DFT results

1. Na2NbO6Os in C2/m: r2SCAN meta-GGA ρ_calc 6.15 g cm⁻³, energy relative to the most stable decomposition products -1 meV atom⁻¹, cohesive energy per atom 5.47 eV/atom, Fermi-level density of states 0.10 per eV per atom
2. Fe3MnW2 in P63/mmc: r2SCAN meta-GGA ρ_calc 13.01 g cm⁻³, energy relative to the most stable decomposition products 137 meV atom⁻¹, cohesive energy per atom 5.39 eV/atom, Fermi-level density of states 0.76 per eV per atom
3. C2Na2Pd in P-3m1: r²SCAN+rVV10 ρ_calc 3.33 g cm⁻³, energy relative to the most stable decomposition products 43 meV atom⁻¹, cohesive energy per atom 4.42 eV/atom
4. AgB2O6Ta in Pmn21: r2SCAN meta-GGA ρ_calc 5.05 g cm⁻³, energy relative to the most stable decomposition products 46 meV atom⁻¹, cohesive energy per atom 6.41 eV/atom
5. RbSbSr in P4/nmm: DFT (PBE) ρ_calc 3.50 g cm⁻³, energy relative to the most stable decomposition products -42 meV atom⁻¹, cohesive energy per atom 2.47 eV/atom
6. CoNiP in P4/nmm: r2SCAN meta-GGA ρ_calc 7.72 g cm⁻³, energy relative to the most stable decomposition products 82 meV atom⁻¹, cohesive energy per atom 4.68 eV/atom, Fermi-level density of states 0.14 per eV per atom
7. Ga2Mn3O8 in C2/m: r2SCAN meta-GGA ρ_calc 4.88 g cm⁻³, energy relative to the most stable decomposition products 17 meV atom⁻¹, cohesive energy per atom 4.98 eV/atom
8. CaCs2Se4Ti in Fddd: DFT (PBE) ρ_calc 3.37 g cm⁻³, energy relative to the most stable decomposition products 77 meV atom⁻¹, cohesive energy per atom 3.79 eV/atom
9. GaO4V2 in I41md: r²SCAN+U ρ_calc 5.33 g cm⁻³, energy relative to the most stable decomposition products -61 meV atom⁻¹
10. CrFeO4 in I41md: r²SCAN+U ρ_calc 4.92 g cm⁻³, Fermi-level density of states 0.214 per eV per atom
11. CsF4Ni in P4/mmm: r²SCAN+U ρ_calc 4.78 g cm⁻³, energy relative to the most stable decomposition products 65 meV atom⁻¹
12. Cl6Cs2V in I4/mmm: r²SCAN+rVV10 ρ_calc 3.41 g cm⁻³, energy relative to the most stable decomposition products -64 meV atom⁻¹, cohesive energy per atom 3.58 eV/atom
13. L10 AgAu in P4/mmm: r2SCAN meta-GGA ρ_calc 14.58 g cm⁻³, energy relative to the most stable decomposition products -19 meV atom⁻¹, cohesive energy per atom 3.22 eV/atom, Fermi-level density of states 0.26 per eV per atom
14. Bi2PbS4 in R-3m: r2SCAN meta-GGA ρ_calc 6.61 g cm⁻³, energy relative to the most stable decomposition products 23 meV atom⁻¹, cohesive energy per atom 3.22 eV/atom; vs measured: Bi2PbS4 (galenabismuthite, Pnma): density 7.04 g/cm³ (298 K)
15. Mo2Nb2O11 in C2/m: r2SCAN meta-GGA ρ_calc 3.75 g cm⁻³, energy relative to the most stable decomposition products 15 meV atom⁻¹, cohesive energy per atom 6.13 eV/atom
16. HfMoI7 in Cm: r²SCAN+rVV10 ρ_calc 5.65 g cm⁻³, energy relative to the most stable decomposition products 1 meV atom⁻¹, cohesive energy per atom 3.27 eV/atom
17. Hf2TaBe3 in P63/mmc: r2SCAN meta-GGA ρ_calc 10.72 g cm⁻³, energy relative to the most stable decomposition products 149 meV atom⁻¹, cohesive energy per atom 5.37 eV/atom
18. EuH3 in Fm-3m: r2SCAN meta-GGA ρ_calc 6.73 g cm⁻³, energy relative to the most stable decomposition products 104 meV atom⁻¹, cohesive energy per atom 2.71 eV/atom, Fermi-level density of states 0.62 per eV per atom
19. As3La3Sb2Ta in P63/mcm: r2SCAN meta-GGA ρ_calc 7.56 g cm⁻³, energy relative to the most stable decomposition products 49 meV atom⁻¹, cohesive energy per atom 4.97 eV/atom, Fermi-level density of states 0.16 per eV per atom
20. GeLaRh4 in P-6m2: r2SCAN meta-GGA ρ_calc 9.87 g cm⁻³, energy relative to the most stable decomposition products 86 meV atom⁻¹, cohesive energy per atom 5.48 eV/atom, Fermi-level density of states 0.73 per eV per atom
21. NaLu2NbO6 in Pnnm: r2SCAN meta-GGA ρ_calc 6.98 g cm⁻³, cohesive energy per atom 6.58 eV/atom
22. Bi2Se2Te in P-3m1: r²SCAN+rVV10 ρ_calc 7.41 g cm⁻³, cohesive energy per atom 2.94 eV/atom; vs measured: Bi2Se2Te (tetradymite structure, R-3m): density 7.94 g/cm³ (from X-ray cell)
23. NaCu2TiO4 in I-42m: r2SCAN meta-GGA ρ_calc 4.77 g cm⁻³, energy relative to the most stable decomposition products 93 meV atom⁻¹, cohesive energy per atom 4.94 eV/atom, Fermi-level density of states 0.55 per eV per atom
24. PbBi6Te10 in R-3m: r²SCAN+rVV10 ρ_calc 7.66 g cm⁻³, energy relative to the most stable decomposition products -1 meV atom⁻¹, cohesive energy per atom 2.85 eV/atom
25. cubic ITl: r²SCAN+rVV10 ρ_calc 7.50 g cm⁻³, energy relative to the most stable decomposition products 9 meV atom⁻¹, cohesive energy per atom 2.62 eV/atom; vs measured: density 7.45 g/cm³ (cubic, calculated from unit cell), cohesive energy 98.9 kcal/mol (CsCl type)
26. TaCo3 in P63/mmc: r2SCAN meta-GGA ρ_calc 12.54 g cm⁻³, energy relative to the most stable decomposition products 21 meV atom⁻¹, cohesive energy per atom 5.62 eV/atom, Fermi-level density of states 0.80 per eV per atom; vs measured: TaCo3 (α, Cu3Au type, Pm-3m): density 12.25 g/cm³ (X-ray density, metastable phase, X-ray diffraction)
27. TlLuF6 in P-6: r2SCAN meta-GGA ρ_calc 7.97 g cm⁻³, energy relative to the most stable decomposition products 14 meV atom⁻¹, cohesive energy per atom 4.65 eV/atom
28. CaNaSb in P-62m: r2SCAN meta-GGA ρ_calc 3.54 g cm⁻³, cohesive energy per atom 2.86 eV/atom
29. AlLu2Ni3Si4 in Ibam: DFT (PBE) ρ_calc 7.35 g cm⁻³, energy relative to the most stable decomposition products 22 meV atom⁻¹, cohesive energy per atom 5.16 eV/atom, Fermi-level density of states 0.19 per eV per atom
30. MgZr6Cd in P4/mmm: r²SCAN+rVV10 ρ_calc 6.30 g cm⁻³, energy relative to the most stable decomposition products 22 meV atom⁻¹, cohesive energy per atom 4.91 eV/atom, Fermi-level density of states 0.96 per eV per atom
31. AgO5PTc in Pna21: r2SCAN meta-GGA ρ_calc 5.24 g cm⁻³, energy relative to the most stable decomposition products 51 meV atom⁻¹, cohesive energy per atom 5.01 eV/atom
32. LaMnN2 in C2: r2SCAN meta-GGA ρ_calc 6.20 g cm⁻³, cohesive energy per atom 5.30 eV/atom, Fermi-level density of states 0.15 per eV per atom